Simulation summary

Crystal & Case & Theory & Remark & Result \\
\hline
amorphous In-Zn oxide (In:Zn = 1:3) & O atom (of those within 4 Å) whose 1s level changes most at an O vacancy (charge 0) & LAK with a full core hole on r2SCAN geometries & such values missed their lab check; a learned potential made the glass; most sites may ionize in a larger cell; some sites aren't minima in HSE06; some sites include a lasting rearrangement of the glass & onset energy E$_{onset}$ of the O K absorption edge at 0.25 Mb (average of 27 site values, 1 eV broadening, calibrated against the measured ZnO peak) 531.54 eV; minimum O K-edge absorption onset over 27 sites (cross-section threshold 0.25 Mb, 1 eV broadening, calibrated to the measured ZnO peak) 530.52 eV; onset energy E$_{onset}$ of the O K absorption edge at 0.25 Mb (largest of 27 site values, 1 eV broadening, calibrated against the measured ZnO peak) 532.33 eV; 1σ(E$_{onset}$) for O K-edge absorption over 27 sites 0.37 eV; mean E$_{onset}$ at the O K edge (3 sites bonded to 2 In + 2 Zn, threshold 0.25 Mb, broadening 1 eV, calibrated to expt. ZnO peak) 531.63 eV; mean E$_{onset}$ at the O K edge (4 sites bonded to 3 In + 1 Zn, threshold 0.25 Mb, broadening 1 eV, calibrated to expt. ZnO peak) 531.24 eV \\
nitrogen on the oxygen site near the Al$_{2}$O$_{3}$/GaN(0001) interface & 1.1 Å into amorphous Al$_{2}$O$_{3}$ from interface 2 (N face, (000$\bar{1}$), of GaN), site bonded to 3 Al & HSE06 hybrid DFT & one site in one model; this method missed its lab check & vertical charge transition level above the GaN VBM (charge 0 → -1) 2.90 eV; Franck-Condon relaxation energy in charge state -1 after the vertical transition from 0 0.98 eV; vertical charge transition level above the GaN VBM (charge -1 → 0) 0.98 eV; Franck-Condon relaxation energy in charge state 0 after the vertical transition from -1 0.94 eV; ΔQ (0/-1) 1.4 amu^½ Å \\
H/Ge(110) at a coverage of one H on every top-layer Ge atom & etch step (*Ge)(*GeH)2Ge• + SF4(g) → (*Ge)(*GeH)2GeF + SF3(g) (the dangling bond taking F from SF4), 1.36 nm² surface cell & HSE06-D3(BJ)//r2SCAN+rVV10 with a ωB97M-V cluster correction & r2SCAN+rVV10 missed its lab check on barriers; semilocal DFT tends to lower or remove radicals' barriers & ΔE‡ relative to the adsorbed reactants 0.51 eV; E(TS) − E(separated reactants) 0.36 eV; overall energy barrier (largest increase from any state to a subsequent one, including desorption) 0.51 eV \\
Y- and Cl-doped o-Hf$_{0.5}$Zr$_{0.5}$O$_{2}$ (Pca2₁), Y on 6.25% of cation sites and Cl on 3.12% of anion sites & zero pressure, one Hf$_{15}$Zr$_{15}$Y$_{2}$O$_{62}$Cl$_{2}$ SQS & HSE06 hybrid DFT & not checked against measurements & a lattice parameter 5.305 Å; b 5.101 Å; lattice constant c 5.115 Å \\